{"formula": "KAgTe", "sg": "P-6m2", "xc": "vdW-DF3-opt2", "remark": "doubtful: the gap is so narrow that the bands may be inverted", "directionally averaged hole effective mass (harmonic mean) [m_e]": 0.222}
{"formula": "Na3NbS2Se2", "sg": "Fmm2", "xc": "HSE06", "calculated Eg^dir [eV]": 2.329}
{"formula": "MgPt2", "sg": "P-62m", "xc": "r2SCAN+SOC", "formation energy from the elements [eV atom⁻¹]": -0.58}
{"formula": "Ta3Ti2CN4", "sg": "P3m1", "xc": "r²SCAN", "density of electronic states g(E) within roughly 0.2 eV on either side of the Fermi level [states/eV per atom]": 0.307, "spin polarisation of the electronic states near the Fermi level [%]": 8.10, "maximum local spin moment [Bohr magnetons]": 0.579}